We ran r2SCAN on ordered GaAs<sub>0.8</sub>Sb<sub>0.2</sub> [I-4m2] and found that its computed minimum vertical band gap is 0.584 eV.

We ran PET-OMat-S (machine-learned potential) on HfCuGa [P-6m2] (on the lattice of HfAuGa) and found that its highest Gamma-point phonon wavenumber of the calculated cell is 187.0 cm-1.